First-principles data

Within r²SCAN, BaV2Se4 [I422, #97] is found to have an energy of formation of -1.27 eV/atom.